DFT results

Crystal & System & Theory & Remark & Result \\
\hline
clean TiN(100) & tricarbonyl(1,3-cyclohexadiene)ruthenium adsorbed, supercell area of 1.16 nm² & r²SCAN+rVV10 & not checked against measurements & molecular adsorption energy (negative if bound) -1.61 eV \\
surface reaction HCN* → CH* + N* on the Al-terminated γ-TiAl(110) surface & - & optB88-vdW//rev-vdW-DF2 & not checked against measurements & surface reaction energy ΔE, each adsorbate in its own cell -1.29 eV \\
CH3C(CH2)NC(CH3)NCCH2 on Ni-terminated delta-Ni2Si(100) (axes b < a < c) & - & r²SCAN+rVV10//rev-vdW-DF2 & the same calculation in rev-vdW-DF2 missed its lab check & adsorption energy ΔE_ads (exothermic negative) -4.04 eV; formation energy (gas-phase references: CH4, NH3, H2) 7.71 eV \\
the aqueous cleavage of the Si-Si bond of Si(NH2)3-SiH3 (a cluster model of silicon-rich nitride) by HF & 3 further explicit waters, etchant at 1 mol/L, associative path & LC-ωPBE-D3(BJ)/SMD//B3LYP-D4 & this method missed its lab check; the change with temperature is unreliable; probably overstates the barrier, as another protonated group would leave first & log10 of the Eyring rate constant per bond (s⁻¹) at 80 °C and 1 M etchant 3.7 \\
B2H6 adsorbed on Si(111) with monolayer CH3 termination of the top Si atoms & non-dissociative adsorption, θ = 0.87 nm⁻² & rev-vdW-DF2//r²SCAN+rVV10 & not checked against measurements & adsorbate binding energy Eb (more negative = stronger binding) -0.18 eV \\
an antiparallel bilayer of SnSe2 on GaSe in AbbA CbA stacking & sites lettered from the bottom, anions in capitals, strained to a common lattice & rev-vdW-DF2 & not checked against measurements & valence band edge referenced to the upper vacuum level -5.885 eV; E_CBM w.r.t. the vacuum above the top surface -5.415 eV \\
gas-phase oxidative addition of SiH4 to RhCl(CO)2 to form RhH(SiH3)Cl(CO)2 & - & transition-state theory with Eckart tunneling on ωB97M-V//ωB97X-D3(BJ) & this method missed its lab check on rates; in ωB97M-V at 300 °C it's limited by collisions, so only an upper bound; a lower saddle may exist; overstated, as the saddle lies below the reactants; may be far slower at low pressure & log10 of the high-pressure-limit rate constant (cm³ molecule⁻¹ s⁻¹) at 100 °C -9.4; log10 of the high-pressure-limit rate constant (cm³ molecule⁻¹ s⁻¹) at 200 °C -9.3; log10 of the high-pressure-limit rate constant (cm³ molecule⁻¹ s⁻¹) at 300 °C -9.3; log10 of the high-pressure-limit rate constant (cm³ molecule⁻¹ s⁻¹) at 400 °C -9.3 \\
the gas-phase dissociative ionization e⁻ + GeMe2Br → GeMeBr + CH3⁺ + 2 e⁻ & - & CCSD(T)//ωB97X-D3(BJ) & not checked against measurements & thermodynamic energy threshold E_thr at 0 K 11.51 eV \\